C54 TiSi2 with Zn substituted on Ti sites at the (113) twin boundary, most stable site, one solute atom per 0.72 nm², with a the shortest axis and c the longest by r²SCAN -> shortest Zn–Si interatomic distance involving the solute 2.50 Å, shortest Zn–Ti interatomic distance involving the solute 3.12 Å, Bader charge of the Zn solute 0.14 e, Zn solute Voronoi volume 15.8 Å3